(CH₃)₂NNH₂* decomposition to CH₃N(CH₂)NH₂* and H* on the (111) face of rhodium carrying 1.9 acetylacetonate groups per square nanometer, 1.57 nm² cell, acac: acetylacetonate
functional: harmonic transition-state theory on rev-vdW-DF2
remark: this method missed its lab check on clean surfaces' barriers; the barrier may be too high, as the path starts above the reactants' lowest state; any barrier to entering the layer is left out; may be too fast, as any rise to the separated fragments isn't counted
log10 of the reaction probability per collision from the gas (300 °C, if the layer doesn't block it): 0.0

elementary step CH₃OH* ⟶ CH₂OH* + H* on a Ru(0001) surface precovered with hexafluoroacetylacetonate at 1.3 nm⁻², 1.59 nm² cell, hfac: hexafluoroacetylacetonate
functional: harmonic transition-state theory on optB88-vdW//rev-vdW-DF2
remark: the same calculation in rev-vdW-DF2 missed its lab check on clean surfaces' barriers; any barrier to entering the layer is left out
log10 of the reaction probability per collision from the gas (300 °C, if the layer doesn't block it): -1.0

formation of 2 NH₂* from N₂H₄* on Mo(321) at a precoverage of 9.0 CO nm⁻², cell cross-section 1.11 nm^2
functional: harmonic transition-state theory on r2SCAN+rVV10//rev-vdW-DF2
remark: the same calculation in rev-vdW-DF2 missed its lab check on clean surfaces' barriers; the layer has a lower arrangement that the search missed; counts from the reactant's rearranged layer; the search may have missed a lower arrangement of the layer; any barrier to entering the layer is left out
log10 of the reaction probability per collision from the gas (300 °C, if the layer doesn't block it): 0.0

dissociation step Ir(CH₂CHCH₂)(CO)₃(ad) → Ir(CH₂CHCH₂)(CO)₂(ad) + CO(ad) on Ir(211) precovered with 7.7 × 10¹⁴ CO/cm², cell cross-section 1.82 nm^2
functional: harmonic transition-state theory on rev-vdW-DF2
remark: this method missed its lab check on clean surfaces' barriers; may be too fast, as any rise to the separated fragments isn't counted
log10 of the reaction probability per collision from the gas (300 °C, if the layer doesn't block it): 0.0